DFT results

According to PBE-1/2 on F 2p and O 2p, Th(SO4)F2 [C2/c] (shells: F 2p O 2p) has an excess of the least direct gap over the band gap in PBE-1/2 on F 2p and O 2p of 0.06 eV.